We ran r²SCAN+rVV10 and r²SCAN on tetragonal Sn2ZnMgAs4 [I-4] and found that its elastic tensor component C11 is 83.3 GPa, its elastic tensor component C12 is 47.0 GPa, its elastic tensor component C13 is 47.4 GPa, its elastic tensor component C33 is 86.8 GPa, its elastic tensor component C44 is 39.2 GPa and its elastic tensor component C66 is 38.6 GPa.
When tetragonal CdBeGe2As4 [I-4] is calculated with r2SCAN, the elastic tensor component C16 is 0.4 GPa.
We ran r2SCAN on defect chalcopyrite mercury gallium sulfide and found that its elastic tensor component C16 is 1.6 GPa.
When orthorhombic MgAg2GeS4 [Pmn21] is calculated with r2SCAN, the elastic tensor component C11 is 77.9 GPa, the elastic tensor component C12 is 46.4 GPa, the elastic tensor component C13 is 38.2 GPa, the elastic tensor component C22 is 83.2 GPa, the elastic tensor component C23 is 49.2 GPa and the elastic tensor component C33 is 99.6 GPa.
We ran r2SCAN on monoclinic Ca3SeO10Te2 [P21] and found that its elastic tensor component C44 is 30.9 GPa, its elastic tensor component C55 is 23.2 GPa, its elastic tensor component C66 is 4.6 GPa, its elastic tensor component C15 is -8.7 GPa, its elastic tensor component C25 is -4.7 GPa and its elastic tensor component C35 is -2.8 GPa.
We ran r²SCAN+rVV10 and r²SCAN on orthorhombic AlY3Se6 [Cmc21] and found that its elastic tensor component C11 is 124 GPa, its elastic tensor component C12 is 34.0 GPa, its elastic tensor component C13 is 37.7 GPa, its elastic tensor component C22 is 102 GPa, its elastic tensor component C23 is 29.9 GPa and its elastic tensor component C33 is 119 GPa.
We ran r2SCAN on orthorhombic PrBS3 [Pna21] and found that its elastic tensor component C11 is 67.3 GPa, its elastic tensor component C12 is 53.0 GPa, its elastic tensor component C13 is 47.9 GPa, its elastic tensor component C22 is 90.7 GPa, its elastic tensor component C23 is 40.3 GPa and its elastic tensor component C33 is 97.4 GPa.
We ran r²SCAN+rVV10 and r²SCAN on monoclinic AlLaTe2 [Pm] and found that its elastic tensor component C46 is 1.5 GPa.
When NO3Br [P212121] is calculated with r²SCAN+rVV10 and r²SCAN, the elastic tensor component C11 is 14.0 GPa, the elastic tensor component C12 is 14.1 GPa, the elastic tensor component C13 is 8.6 GPa, the elastic tensor component C22 is 18.3 GPa, the elastic tensor component C23 is 2.1 GPa and the elastic tensor component C33 is 68.0 GPa.
When monoclinic Ag2B2SeS3 [C2] is calculated with r2SCAN, the elastic tensor component C46 is -10.1 GPa.
When monoclinic InSbSe [Pm] is calculated with r²SCAN+rVV10 and r²SCAN, the elastic tensor component C11 is 44.3 GPa, the elastic tensor component C12 is 17.8 GPa, the elastic tensor component C13 is 8.0 GPa, the elastic tensor component C22 is 68.6 GPa, the elastic tensor component C23 is 10.2 GPa and the elastic tensor component C33 is 27.6 GPa.
We ran r²SCAN+rVV10 and r²SCAN on monoclinic TbTlP2Se6 [P21] and found that its elastic tensor component C44 is 21.5 GPa, its elastic tensor component C55 is 13.4 GPa, its elastic tensor component C66 is 19.0 GPa, its elastic tensor component C15 is 0.7 GPa, its elastic tensor component C25 is 2.3 GPa and its elastic tensor component C35 is 2.8 GPa.